First-principles data

formula & symmetry & case & method & remark & ΔE vs. C2 order [meV per atom] \\
\hline
CdIn₂Se₂Te₂ & Ama2 & - & PBE & - & 15.85 \\
In₂Ga₂AlSb₅ & C222₁ & - & PBEsol0 & doubtful: it includes the strain energy of another functional's geometry & 0.294 \\
Ag₂In₂SeTe₃ & Amm2 & - & PBE+D3(BJ) & doubtful: it includes the strain energy of another functional's geometry & 57.94 \\
ScInSi₂O₇ & C2/c & - & HSE06 & doubtful: it includes the strain energy of another functional's geometry & 0.109 \\
ordered Hf₀.₅Zr₀.₅N & C2/m & C2/m ordered phase & rev-vdW-DF2 & doubtful: it includes the strain energy of another functional's geometry & -0.134 \\
ordered NbAs₀.₂₅P₀.₇₅ & P1 & - & PBE & - & -3.390 \\
Sc₃InGa₂N₆ & C2/m & ordered C2/m structure with 53% unlike-atom pairs & LAK & doubtful: it includes the strain energy of another functional's geometry & -0.909 \\
Li₂TaNbO₆ & C2/m & - & r2SCAN & doubtful: it includes the strain energy of another functional's geometry & -0.287 \\